{"compound": "the reaction AlH2(N(CH3)3)* → AlH2* + N(CH3)3* on Al/Ni-terminated NiAl(110)", "method": "harmonic transition-state theory on optB88-vdW//rev-vdW-DF2", "remark": "the same calculation in rev-vdW-DF2 missed its lab check on barriers", "log10 of the forward rate constant in s⁻¹ (200 °C)": 6.8, "log10 of the forward rate constant in s⁻¹ (300 °C)": 8.0, "log10 of the forward rate constant in s⁻¹ (400 °C)": 8.8, "log10 of the backward rate constant in s⁻¹ (300 °C, per site at unit coverages)": 8.7}
{"compound": "dissociation of adsorbed SiCl4 into SiCl3* and Cl* on Si-terminated NiSi2(111)", "method": "harmonic transition-state theory on RPBE//rev-vdW-DF2", "remark": "the reactant is unbound in this method, so this means little", "log10 of the forward rate constant in s⁻¹ (200 °C)": 1.3, "log10 of the forward rate constant in s⁻¹ (300 °C)": 3.2, "log10 of the forward rate constant in s⁻¹ (400 °C)": 4.5}
{"compound": "cyclo[CCHCHCHCH]* + O* → cyclo[CCCHCHCH]* + OH* on Rh(211)", "method": "harmonic transition-state theory on RPBE//rev-vdW-DF2", "log10 of the forward rate constant in s⁻¹ (200 °C, per site at unit coverages)": -4.1, "log10 of the forward rate constant in s⁻¹ (300 °C, per site at unit coverages)": -1.1, "log10 of the forward rate constant in s⁻¹ (400 °C, per site at unit coverages)": 1.0, "log10 of the backward rate constant in s⁻¹ (300 °C, per site at unit coverages)": 0.2}
{"compound": "hydrogen-transfer step HCOOH* + Me-amd* → HCOO* + HMe-amd* over Ni(111)", "system": "HMe-amd: N,N'-dimethylacetamidine, Me-amd: N,N'-dimethylacetamidinate", "method": "harmonic transition-state theory on rev-vdW-DF2", "remark": "this method missed its lab check on barriers", "log10 of the forward rate constant in s⁻¹ (200 °C, per site at unit coverages)": 8.3, "log10 of the forward rate constant in s⁻¹ (300 °C, per site at unit coverages)": 8.8, "log10 of the forward rate constant in s⁻¹ (400 °C, per site at unit coverages)": 9.3, "log10 of the backward rate constant in s⁻¹ (300 °C, per site at unit coverages)": 7.3}
{"compound": "reaction IrCp(CO)2* → IrCp(CO)* + CO* on Ir(211)", "method": "harmonic transition-state theory on r²SCAN+rVV10//rev-vdW-DF2", "remark": "the same calculation in rev-vdW-DF2 missed its lab check on barriers; a pose with a barely broken bond is lower; it probably has a faster way to split", "log10 of the forward rate constant in s⁻¹ (200 °C)": 12.5, "log10 of the forward rate constant in s⁻¹ (300 °C)": 12.6, "log10 of the forward rate constant in s⁻¹ (400 °C)": 12.7}
{"compound": "surface reaction CH3C(C)CH3_ads → CH3C(C)CH2_ads + H_ads on CoAl(110), Al/Co termination", "method": "harmonic transition-state theory on optB88-vdW//rev-vdW-DF2", "remark": "the same calculation in rev-vdW-DF2 missed its lab check on barriers", "log10 of the forward rate constant in s⁻¹ (200 °C)": 2.9, "log10 of the forward rate constant in s⁻¹ (300 °C)": 4.6, "log10 of the forward rate constant in s⁻¹ (400 °C)": 5.8, "log10 of the backward rate constant in s⁻¹ (300 °C, per site at unit coverages)": 4.2}
{"compound": "SiCl2F2* ⟶ SiCl2F* + F* dissociation on the mixed Ru/Si-terminated (110) facet of RuSi (CsCl type)", "method": "harmonic transition-state theory on r²SCAN+rVV10//rev-vdW-DF2", "remark": "the same calculation in rev-vdW-DF2 missed its lab check on barriers; DFT didn't follow the whole path", "log10 of the forward rate constant in s⁻¹ (200 °C)": 2.2, "log10 of the forward rate constant in s⁻¹ (300 °C)": 3.9, "log10 of the forward rate constant in s⁻¹ (400 °C)": 5.1, "log10 of the backward rate constant in s⁻¹ (300 °C, per site at unit coverages)": -0.1, "log10 of the reaction probability per collision from the gas (300 °C)": -8.8}
{"compound": "ligand-loss step on Al/Ir-terminated IrAl(110) (Ir(CH3C(CH2)CH3)F5* → IrF5* + CH3C(CH2)CH3*)", "method": "harmonic transition-state theory on r²SCAN+rVV10//rev-vdW-DF2", "remark": "the same calculation in rev-vdW-DF2 missed its lab check on barriers; the path may rise further; only an estimate, as no saddle converged", "log10 of the forward rate constant in s⁻¹ (200 °C)": 10.3, "log10 of the forward rate constant in s⁻¹ (300 °C)": 10.7, "log10 of the forward rate constant in s⁻¹ (400 °C)": 10.9, "log10 of the backward rate constant in s⁻¹ (300 °C, per site at unit coverages)": 3.5}